Relaxed structures from a DFT study of these cases:
- N on O's site with added H near the interface of amorphous HfO2 on amorphous In3GaZn2O8
- N on O's site near the interface of amorphous HfO2 on amorphous In3GaZn2O8

They can include metastable forms and reference structures, such as a clean host or a free molecule. Learned potentials proposed many of the starting structures, and made any amorphous part.

A periodic cell (Ga10HHf40In30NO159Zn20, charge +2), relaxed in r2SCAN:
261
Lattice="11 0 0 0 11 0 0 0 26.6804" pbc="T T T"
O 7.903 0.943 0.015
O 4.341 5.724 0.337
In 1.716 9.248 0.276
O 5.054 0.006 0.535
Ga 0.841 4.076 0.748
O 3.462 8.248 0.736
O 10.508 5.388 0.919
In 9.632 1.826 0.956
Zn 5.026 1.883 1.064
O 0.39 7.783 1.143
O 6.984 5.308 1.438
Zn 6.908 7.404 1.445
O 7.425 9.616 1.485
O 8.851 7.332 1.622
In 9.636 9.379 1.802
O 0.565 2.613 1.921
O 0.712 10.198 1.936
In 1.862 0.947 2.017
O 1.93 5.032 2.014
In 4.833 9.494 1.965
In 3.648 6.489 2.112
Zn 7.202 0.424 2.166
In 8.869 5.248 2.331
O 3.546 2.165 2.404
Ga 0.723 6.447 2.415
O 9.216 0.391 2.478
O 6.381 2.26 2.518
Zn 5.903 4.114 2.451
O 9.113 3.185 2.77
O 5.373 7.601 2.772
O 3.13 10.409 2.977
Zn 3.003 3.784 3.318
O 2.113 7.314 3.318
O 4.58 5.005 3.49
O 5.808 10.706 3.508
O 10.505 5.878 3.676
Zn 4.288 0.883 3.785
In 1.562 9.227 3.756
O 10.281 9.081 3.908
Zn 7.72 2.382 3.951
In 10.964 3.414 3.964
O 0.677 1.294 4.241
O 7.881 5.614 4.237
In 9.953 0.123 4.516
In 5.764 6.562 4.654
In 9.235 7.368 4.658
O 1.841 3.861 4.852
O 7.27 8.065 4.915
O 8.015 0.679 4.957
In 6.64 9.935 5.293
O 3.521 1.404 5.427
O 7.06 3.068 5.678
O 9.792 3.664 5.659
Ga 8.091 4.63 5.832
O 3.871 6.893 5.751
O 1.873 9.188 5.827
In 1.544 1.357 6.181
In 2.619 5.253 6.204
O 6.284 5.446 6.348
O 4.739 9.731 6.337
O 10.704 0.098 6.523
O 9.89 7.976 6.533
Ga 3.402 8.447 6.598
Ga 4.242 0.45 6.831
Zn 5.492 3.573 6.814
In 7.632 1.405 6.97
Zn 0.301 9.218 6.958
O 7.456 10.334 7.181
O 5.554 1.589 7.409
O 8.775 5.364 7.428
O 1.018 5.577 7.444
O 3.813 4.172 7.48
In 10.553 4.041 7.66
O 2.709 0.422 7.826
O 0.828 2.338 7.925
Ga 9.113 7.117 7.91
O 9.061 2.327 8.114
Zn 6.456 6.039 8.135
O 2.986 8.11 8.424
In 10.34 0.602 8.567
O 7.524 7.594 8.748
O 6.357 4.039 8.772
O 0.539 9.77 8.868
Zn 1.383 6.7 8.976
In 7.027 9.735 9.09
Zn 2.105 2.077 9.349
O 10.375 7.064 9.254
Zn 5.391 1.325 9.409
In 2.644 9.993 9.425
In 4.356 4.449 9.52
O 7.233 0.989 9.63
O 4.85 10.415 9.614
In 8.042 3.377 9.732
O 9.097 10.036 9.746
O 10.067 4.313 9.774
O 5.35 6.385 9.754
O 3.979 2.457 9.904
O 2.697 5.64 10.164
Ga 10.535 8.806 10.263
O 10.405 1.225 10.55
In 3.743 7.406 10.558
O 2.232 0.545 10.722
O 1.276 7.855 10.718
Ga 9.82 5.955 10.773
In 7.001 7.108 11.025
O 6.567 9.126 11.11
O 1.629 3.037 11.158
O 8.013 5.3 11.204
In 8.475 0.545 11.259
O 9.151 7.685 11.334
In 10.603 3.076 11.611
O 3.448 9.154 11.577
Ga 5.078 10.149 11.583
N 8.447 2.698 11.739
Zn 0.73 0.394 11.881
In 3.505 1.941 11.936
In 2.028 4.875 12.048
O 4.038 4.072 12.125
O 10.874 9.665 12.07
O 5.412 0.939 12.241
O 10.87 5.279 12.179
O 5.314 6.85 12.46
In 1.442 8.316 12.765
Zn 8.222 4.272 12.874
O 8.058 10.633 13.049
H 6.047 3.254 13.094
In 9.189 8.779 13.135
O 10.778 1.512 13.17
Ga 4.838 5.27 13.216
O 2.427 6.487 13.397
O 2.567 0.982 13.552
O 6.35 4.043 13.573
O 5.168 9.86 13.63
O 1.215 3.903 13.916
O 10.755 7.533 13.904
O 7.71 7.662 14.012
Zn 5.855 8.057 13.954
Hf 6.367 0.386 14.225
O 9.214 4.655 14.411
Hf 0.075 5.625 14.406
Zn 3.365 10.376 14.361
Zn 9.764 0.739 14.704
Hf 1.189 2.044 14.706
O 2.251 8.776 14.703
O 5.235 1.968 15.045
O 4.405 5.326 14.998
O 8.072 0.415 15.413
Hf 3.124 7.01 15.406
O 0.471 10.976 15.391
Zn 8.322 6.75 15.547
O 10.409 2.462 15.65
O 4.904 7.989 15.654
Hf 5.801 3.898 15.795
O 1.53 5.851 15.931
O 5.807 10.765 16.142
O 2.474 2.435 16.217
O 7.489 2.809 16.34
O 7.005 5.424 16.325
O 10.027 5.978 16.254
O 3.086 10.768 16.295
Hf 9.237 3.914 16.444
Hf 1.34 9.755 16.684
Hf 4.338 1.226 16.84
O 7.642 7.942 17.032
Hf 5.806 8.942 17.199
Hf 7.798 0.939 17.336
O 4.708 3.423 17.329
O 2.496 7.858 17.301
O 10.796 8.31 17.378
O 0.107 4.108 17.609
Hf 0.648 6.447 17.707
O 9.484 10.699 17.671
Hf 1.981 3.333 17.925
O 8.614 4.665 18.225
O 5.943 1.286 18.3
O 9.228 2.094 18.26
Hf 7.074 6.039 18.327
Hf 9.032 8.822 18.34
O 5.298 7.388 18.406
O 4.49 9.908 18.516
O 7.218 10.037 18.5
O 1.285 10.681 18.478
O 3.365 1.905 18.657
O 2.181 5.176 18.743
O 0.887 2.135 19.133
Hf 10.477 0.566 19.254
O 5.979 4.827 19.321
Hf 3.597 8.154 19.378
Hf 5.248 3.007 19.459
Hf 10.037 3.682 19.458
O 10.668 5.874 19.515
O 8.329 7.195 19.486
O 1.475 7.712 19.731
O 10.007 9.486 20
Hf 5.898 10.698 20.038
Hf 2.504 0.678 20.081
O 6.83 2.444 20.511
O 4.518 1.039 20.718
O 9.82 1.945 20.724
O 8.704 4.508 20.745
Hf 1.52 5.778 20.666
O 3.617 6.585 20.664
O 2.714 9.706 20.728
O 5.081 9.038 20.906
O 0.64 0.183 21.012
O 0.484 3.991 21.046
O 4.29 3.692 21.141
Hf 9.282 6.356 21.151
Hf 0.7 9.075 21.2
O 7.338 10.657 21.376
O 2.302 1.924 21.712
O 0.094 6.982 21.89
Hf 7.49 3.481 22.015
Hf 0.324 2.138 22.095
O 8.023 7.621 22.102
Hf 4.395 5.495 22.223
O 6.408 5.199 22.391
O 2.257 5.636 22.552
Hf 3.904 9.13 22.595
Hf 4.147 2.145 22.657
Hf 8.201 9.535 22.676
O 1.96 8.562 22.824
O 10.214 9.408 22.802
O 4.196 0.027 23.118
O 8.851 5.364 23.098
O 6.187 2.353 23.268
O 8.884 2.607 23.304
O 4.802 7.365 23.28
O 4.031 4.047 23.623
O 0.604 0.666 23.738
O 0.437 3.243 23.822
Hf 7.255 6.584 23.809
Hf 1.349 6.867 23.84
O 7.265 8.645 24.275
O 8.604 10.918 24.284
O 3.213 1.83 24.564
Hf 9.728 4.191 24.552
Hf 7.505 1.708 24.707
Hf 10.505 10.244 24.701
O 6.127 0.18 24.942
O 10.926 5.903 24.911
O 3.741 9.19 24.864
O 5.752 5.785 25.003
O 2.801 6.297 25.064
Hf 4.12 0.11 25.269
Hf 1.178 1.884 25.283
O 0.583 8.495 25.251
O 8.06 3.495 25.535
O 8.391 6.268 25.515
Hf 3.867 4.3 25.596
Hf 4.48 7.371 25.597
Hf 7.283 9.867 26.069
O 10.838 0.557 26.218
O 10.61 3.116 26.206
O 9.289 9.136 26.23
O 5.314 3.131 26.332
O 2.178 3.501 26.295
Zn 6.77 4.696 26.308
Hf 10.03 7.102 26.357
O 2.38 0.303 26.521
O 6.035 8.283 26.574

A periodic cell (Ga10HHf40In30NO159Zn20, charge +2), relaxed in r2SCAN:
261
Lattice="11 0 0 0 11 0 0 0 26.6804" pbc="T T T"
O 4.357 5.743 0.338
In 1.721 9.246 0.265
O 5.064 0.011 0.517
Ga 0.837 4.078 0.745
O 3.474 8.265 0.736
In 9.632 1.829 0.946
O 10.507 5.391 0.919
Zn 5.055 1.877 1.072
O 0.404 7.784 1.14
O 7.004 5.302 1.434
Zn 6.907 7.391 1.42
O 7.411 9.652 1.482
O 8.854 7.34 1.614
In 9.612 9.39 1.788
O 0.585 2.607 1.923
O 0.698 10.216 1.909
In 1.891 0.951 1.96
O 1.945 5.058 1.972
In 4.863 9.513 1.964
In 3.65 6.517 2.109
Zn 7.206 0.425 2.245
In 8.881 5.252 2.338
O 3.569 2.159 2.421
Zn 5.892 4.124 2.43
Ga 0.729 6.446 2.413
O 9.226 0.406 2.472
O 6.414 2.281 2.492
O 9.146 3.193 2.78
O 5.385 7.614 2.763
O 3.126 10.416 2.946
Zn 3.011 3.804 3.268
O 2.107 7.327 3.327
O 4.589 5.028 3.477
O 5.782 10.718 3.55
O 10.51 5.894 3.675
In 1.536 9.247 3.697
Zn 4.238 0.869 3.834
Zn 7.723 2.442 3.933
O 10.265 9.087 3.9
In 10.984 3.384 3.989
O 0.681 1.28 4.289
O 7.902 5.621 4.258
In 9.942 0.128 4.489
In 5.768 6.588 4.638
In 9.23 7.374 4.635
O 1.844 3.954 4.771
O 7.997 0.69 4.92
O 7.281 8.096 4.911
In 6.633 9.946 5.323
O 3.512 1.349 5.511
O 7.021 3.111 5.655
O 9.77 3.636 5.673
O 3.843 6.938 5.7
O 1.832 9.359 5.777
Ga 8.078 4.65 5.87
In 1.542 1.064 6.223
In 2.599 5.286 6.161
O 6.322 5.531 6.349
O 4.755 9.715 6.374
O 10.603 0.026 6.528
Ga 3.338 8.498 6.528
O 9.895 7.846 6.554
Zn 5.47 3.601 6.841
Ga 4.287 0.431 6.916
In 7.655 1.453 6.871
Zn 0.257 9.156 6.957
O 7.459 10.393 7.238
O 5.609 1.585 7.455
O 3.797 4.249 7.467
O 1.012 5.5 7.457
In 10.616 3.934 7.638
O 8.782 5.196 7.57
O 2.757 0.304 7.916
O 0.818 2.2 7.921
Ga 9.141 6.974 7.94
Zn 6.196 6.152 8.103
O 8.982 2.292 8.174
O 2.823 8.09 8.271
In 10.297 0.583 8.574
O 7.53 7.513 8.74
O 6.253 4.13 8.767
O 0.483 9.755 8.85
Zn 1.475 6.705 8.93
In 7.03 9.618 9.087
Zn 2.134 1.907 9.329
O 10.432 6.998 9.272
Zn 5.42 1.321 9.41
In 4.247 4.457 9.523
In 2.627 9.794 9.512
In 8.044 3.664 9.593
O 5.043 10.398 9.599
O 9.048 10.032 9.723
O 5.218 6.455 9.784
O 3.978 2.436 9.879
O 10.085 4.239 9.86
O 7.196 1.155 10.171
O 2.611 5.643 10.243
Ga 10.529 8.789 10.241
O 10.447 1.247 10.54
O 2.292 0.447 10.716
Ga 9.876 5.945 10.807
O 1.293 8.024 10.754
In 6.972 7.033 10.924
In 3.719 7.19 11.115
N 7.692 2.204 11.152
O 1.655 2.95 11.195
O 8.063 5.276 11.248
O 6.669 9.051 11.168
O 9.182 7.666 11.303
In 8.833 0.294 11.449
O 3.554 9.163 11.543
In 10.624 3.055 11.61
Ga 5.182 10.108 11.571
H 6.885 2.377 11.757
In 3.524 1.891 11.921
Zn 0.835 0.406 11.957
O 4.051 4.025 12.089
In 2.047 4.767 12.135
O 10.72 9.75 12.077
O 10.878 5.222 12.207
O 5.351 0.859 12.319
O 5.365 6.707 12.493
In 1.313 8.365 12.809
O 10.621 1.548 13.132
In 9.098 8.634 13.15
Zn 7.969 5.13 13.218
O 2.544 6.574 13.202
O 8.057 10.488 13.162
Ga 4.968 5.051 13.258
O 2.457 0.891 13.486
O 5.232 9.756 13.656
O 6.456 4.124 13.771
O 7.723 7.225 13.907
O 10.706 7.481 13.892
O 1.22 3.868 13.96
Zn 5.894 7.938 13.974
Hf 6.314 0.375 14.266
Zn 3.389 10.33 14.311
O 9.298 4.503 14.419
Hf 0.038 5.558 14.428
Hf 1.143 1.981 14.73
O 2.242 8.75 14.659
Zn 9.741 0.673 14.783
O 4.308 5.277 14.983
O 5.189 1.937 15.088
O 0.449 10.897 15.332
O 8.011 0.491 15.433
Hf 3.146 6.984 15.358
O 10.439 2.369 15.726
Zn 8.315 6.732 15.689
O 4.926 7.938 15.66
Hf 5.816 3.897 15.78
O 1.519 5.876 15.87
O 2.438 2.382 16.205
O 3.073 10.744 16.238
O 5.765 10.733 16.15
O 10.023 5.954 16.26
O 7.474 2.837 16.412
O 6.916 5.477 16.397
Hf 9.271 3.849 16.466
Hf 1.355 9.729 16.683
Hf 4.309 1.209 16.847
O 7.659 8.028 16.976
Hf 5.795 8.941 17.21
O 4.638 3.421 17.337
O 2.494 7.854 17.258
Hf 7.782 0.965 17.37
O 10.791 8.302 17.374
O 0.141 4.122 17.598
Hf 0.663 6.441 17.697
O 9.472 10.72 17.667
Hf 2.023 3.337 17.91
O 8.63 4.678 18.213
O 5.923 1.278 18.299
O 9.239 2.119 18.254
Hf 9.037 8.839 18.345
Hf 7.054 6.015 18.378
O 5.314 7.395 18.433
O 4.471 9.915 18.513
O 7.207 10.04 18.515
O 1.284 10.688 18.455
O 3.351 1.881 18.661
O 2.192 5.192 18.729
O 0.898 2.155 19.124
Hf 10.489 0.588 19.238
O 5.974 4.809 19.367
Hf 3.607 8.162 19.401
Hf 5.223 2.992 19.453
Hf 10.058 3.706 19.455
O 10.681 5.888 19.506
O 8.334 7.212 19.472
O 1.492 7.724 19.721
O 10.016 9.502 19.994
Hf 5.893 10.705 20.047
Hf 2.498 0.683 20.096
O 6.828 2.425 20.485
O 4.511 1.05 20.719
O 9.824 1.962 20.709
O 8.703 4.525 20.73
Hf 1.531 5.788 20.663
O 3.624 6.585 20.67
O 2.709 9.715 20.735
O 5.07 9.04 20.902
O 0.633 0.193 21.003
O 0.487 4.007 21.046
O 4.283 3.692 21.144
Hf 9.29 6.369 21.15
Hf 0.7 9.081 21.201
O 7.325 10.662 21.387
O 2.295 1.932 21.718
O 0.106 6.993 21.877
Hf 7.487 3.472 21.984
Hf 0.313 2.149 22.096
O 8.018 7.626 22.086
Hf 4.405 5.494 22.232
O 6.419 5.197 22.389
O 2.261 5.641 22.551
Hf 3.902 9.133 22.606
Hf 4.147 2.153 22.661
Hf 8.204 9.537 22.674
O 1.961 8.567 22.826
O 10.221 9.406 22.795
O 4.198 0.033 23.112
O 8.876 5.392 23.085
O 6.191 2.355 23.245
O 8.899 2.621 23.271
O 4.807 7.37 23.277
O 4.037 4.053 23.633
O 0.601 0.675 23.725
O 0.441 3.256 23.82
Hf 7.266 6.589 23.807
Hf 1.356 6.87 23.844
O 7.28 8.649 24.272
O 8.618 10.926 24.26
Hf 9.726 4.211 24.543
O 3.213 1.832 24.559
Hf 7.523 1.709 24.682
Hf 10.509 10.25 24.695
O 6.134 0.19 24.925
O 10.937 5.908 24.918
O 3.744 9.197 24.86
O 5.761 5.794 25
O 2.807 6.304 25.067
O 0.584 8.501 25.246
Hf 4.129 0.118 25.262
Hf 1.177 1.896 25.27
O 8.052 3.509 25.494
O 8.406 6.263 25.505
Hf 3.864 4.316 25.606
Hf 4.494 7.381 25.597
Hf 7.284 9.892 26.08
O 10.849 0.566 26.205
O 10.605 3.126 26.202
O 9.29 9.147 26.227
O 2.179 3.498 26.295
Zn 6.771 4.692 26.305
O 5.303 3.15 26.351
Hf 10.033 7.108 26.363
O 2.387 0.306 26.512
O 7.927 0.962 26.649
O 6.043 8.292 26.563

A periodic cell (Ga10HHf40In30NO159Zn20, charge +2), relaxed in r2SCAN:
261
Lattice="11 0 0 0 11 0 0 0 26.6804" pbc="T T T"
O 7.908 0.946 0.01
O 4.351 5.737 0.335
In 1.713 9.249 0.265
O 5.056 0.022 0.525
Ga 0.841 4.085 0.747
O 3.462 8.258 0.724
O 10.502 5.393 0.922
In 9.636 1.836 0.958
Zn 5.027 1.894 1.071
O 0.383 7.794 1.143
O 7.001 5.321 1.435
Zn 6.907 7.411 1.446
O 7.416 9.628 1.482
O 8.845 7.34 1.616
In 9.625 9.385 1.793
O 0.572 2.617 1.925
In 4.83 9.506 1.948
O 0.694 10.222 1.909
In 1.874 0.959 1.975
O 1.935 5.056 1.988
In 3.647 6.508 2.109
Zn 7.193 0.445 2.151
O 3.554 2.173 2.412
Zn 5.903 4.128 2.426
In 8.875 5.25 2.353
Ga 0.722 6.455 2.415
O 9.202 0.397 2.47
O 6.406 2.283 2.504
O 9.125 3.189 2.792
O 5.374 7.616 2.762
O 3.118 10.42 2.942
Zn 3.01 3.805 3.298
O 2.105 7.342 3.303
O 4.594 5.018 3.474
O 5.791 10.732 3.485
O 10.498 5.907 3.676
In 1.526 9.253 3.706
Zn 4.247 0.873 3.809
O 10.253 9.092 3.899
Zn 7.703 2.416 3.972
In 10.978 3.39 3.992
O 0.661 1.281 4.267
O 7.885 5.603 4.27
In 9.918 0.129 4.51
In 5.762 6.566 4.653
In 9.228 7.375 4.663
O 1.843 3.943 4.801
O 7.266 8.078 4.877
O 7.985 0.698 4.952
In 6.619 9.941 5.263
O 3.489 1.378 5.459
O 7.057 3.084 5.723
O 9.799 3.661 5.68
O 3.838 6.915 5.681
O 1.832 9.317 5.765
Ga 8.102 4.635 5.879
In 1.522 1.161 6.211
In 2.61 5.271 6.203
O 4.721 9.731 6.289
O 6.291 5.493 6.38
O 10.628 0.05 6.527
Ga 3.343 8.479 6.511
O 9.904 7.896 6.556
Ga 4.241 0.431 6.859
Zn 5.498 3.599 6.853
In 7.624 1.381 6.986
Zn 0.287 9.18 6.964
O 7.428 10.307 7.158
O 5.543 1.594 7.418
O 3.826 4.23 7.494
O 8.791 5.281 7.512
O 1.038 5.514 7.501
In 10.586 3.977 7.684
O 2.725 0.335 7.875
O 0.831 2.251 7.93
Ga 9.138 7.041 7.949
O 9.04 2.315 8.14
Zn 6.33 6.101 8.171
O 2.85 8.092 8.258
In 10.345 0.591 8.58
O 6.301 4.082 8.787
O 7.537 7.559 8.762
O 0.518 9.769 8.85
Zn 1.478 6.736 8.975
In 7.012 9.693 9.069
Zn 2.139 1.94 9.334
O 10.422 7.012 9.283
Zn 5.382 1.288 9.409
In 2.651 9.813 9.491
O 7.208 0.917 9.595
In 4.303 4.466 9.561
O 4.88 10.363 9.602
In 8.017 3.461 9.695
O 9.094 10.011 9.721
O 10.056 4.238 9.841
O 5.288 6.431 9.834
O 3.987 2.436 9.88
O 2.653 5.651 10.244
Ga 10.546 8.806 10.258
O 10.4 1.23 10.559
O 2.282 0.461 10.718
O 1.329 8 10.7
Ga 9.84 5.944 10.801
In 7.029 7.104 11.013
In 3.771 7.206 11.098
O 6.642 9.13 11.144
In 8.507 0.485 11.214
O 1.654 2.961 11.194
O 8.046 5.309 11.197
O 9.2 7.694 11.339
In 10.596 3.055 11.601
O 3.515 9.153 11.634
Ga 5.128 10.13 11.572
N 8.13 2.619 11.694
Zn 0.777 0.429 11.884
In 3.553 1.926 11.927
H 7.139 2.475 11.939
O 4.083 4.075 12.078
In 2.051 4.787 12.125
O 10.853 9.718 12.093
O 5.442 0.911 12.211
O 10.873 5.221 12.195
O 5.405 6.783 12.532
In 1.39 8.364 12.783
Zn 8.126 4.263 12.907
In 9.182 8.796 13.134
O 8.112 10.681 13.065
O 10.769 1.57 13.151
Ga 5.017 5.113 13.246
O 2.587 6.586 13.204
O 2.559 0.963 13.523
O 5.218 9.865 13.657
O 6.445 4.114 13.775
O 10.751 7.5 13.872
O 1.246 3.918 13.968
O 7.743 7.673 14.04
Zn 5.893 8.056 13.989
Hf 6.373 0.422 14.239
Zn 3.391 10.365 14.337
O 9.243 4.569 14.411
Hf 0.02 5.596 14.407
Zn 9.759 0.715 14.665
Hf 1.196 2.018 14.709
O 2.255 8.774 14.686
O 4.346 5.304 14.983
O 5.208 1.94 15.072
O 8.075 0.437 15.418
Hf 3.157 6.996 15.352
O 0.477 10.96 15.359
Zn 8.299 6.737 15.575
O 10.418 2.425 15.656
O 4.913 7.987 15.666
Hf 5.83 3.906 15.761
O 1.512 5.915 15.859
O 2.464 2.4 16.221
O 5.841 10.767 16.167
O 10.004 5.957 16.255
O 3.106 10.753 16.273
O 7.489 2.808 16.378
O 6.985 5.445 16.376
Hf 9.25 3.879 16.456
Hf 1.368 9.747 16.668
Hf 4.35 1.22 16.848
O 7.65 7.957 17.04
Hf 5.818 8.949 17.208
Hf 7.801 0.934 17.342
O 4.675 3.414 17.333
O 2.515 7.851 17.287
O 10.809 8.306 17.366
O 0.146 4.113 17.586
Hf 0.673 6.449 17.684
O 9.492 10.703 17.669
Hf 2.03 3.334 17.919
O 9.259 2.107 18.237
O 8.636 4.666 18.235
O 5.951 1.281 18.314
Hf 7.072 6.047 18.346
Hf 9.051 8.823 18.337
O 5.315 7.392 18.423
O 4.495 9.912 18.52
O 7.232 10.037 18.517
O 1.302 10.683 18.463
O 3.372 1.889 18.668
O 2.197 5.196 18.723
O 0.907 2.146 19.125
Hf 10.501 0.573 19.238
O 5.998 4.819 19.34
Hf 5.246 3.002 19.445
Hf 10.076 3.688 19.449
Hf 3.602 8.156 19.368
O 10.688 5.875 19.502
O 8.351 7.2 19.488
O 1.485 7.719 19.724
O 10.024 9.492 19.995
Hf 5.912 10.704 20.045
Hf 2.516 0.674 20.087
O 6.839 2.445 20.502
O 4.53 1.045 20.724
O 9.839 1.949 20.709
O 8.733 4.503 20.745
Hf 1.536 5.785 20.654
O 3.625 6.59 20.66
O 2.725 9.703 20.727
O 5.095 9.045 20.912
O 0.651 0.185 21.005
O 0.507 3.996 21.041
O 4.291 3.695 21.134
Hf 9.297 6.356 21.145
Hf 0.709 9.077 21.196
O 7.351 10.672 21.385
O 2.31 1.925 21.714
O 0.106 6.985 21.881
Hf 7.499 3.484 22.001
Hf 0.332 2.141 22.088
O 8.035 7.622 22.096
Hf 4.403 5.495 22.217
O 6.418 5.202 22.382
O 2.266 5.641 22.546
Hf 3.913 9.132 22.593
Hf 4.155 2.152 22.653
Hf 8.21 9.536 22.67
O 1.968 8.563 22.823
O 10.224 9.412 22.799
O 4.199 0.033 23.114
O 8.861 5.37 23.093
O 6.197 2.359 23.262
O 8.893 2.611 23.295
O 4.811 7.366 23.277
O 4.041 4.054 23.623
O 0.61 0.672 23.73
O 0.442 3.249 23.817
Hf 7.259 6.587 23.8
Hf 1.355 6.869 23.834
O 7.269 8.648 24.268
O 8.61 10.919 24.28
Hf 9.731 4.198 24.547
O 3.219 1.839 24.562
Hf 7.515 1.712 24.696
Hf 10.512 10.25 24.696
O 6.134 0.186 24.932
O 10.933 5.906 24.911
O 3.751 9.195 24.858
O 5.76 5.79 25
O 2.807 6.301 25.061
O 0.584 8.499 25.245
Hf 4.125 0.117 25.26
Hf 1.181 1.895 25.274
O 8.064 3.498 25.527
O 8.396 6.268 25.506
Hf 3.87 4.31 25.596
Hf 4.488 7.376 25.59
Hf 7.287 9.873 26.057
O 10.839 0.571 26.208
O 10.613 3.126 26.206
O 9.29 9.141 26.226
O 5.316 3.149 26.345
O 2.183 3.503 26.297
Zn 6.782 4.706 26.304
Hf 10.03 7.103 26.355
O 2.381 0.306 26.51
O 6.04 8.293 26.57
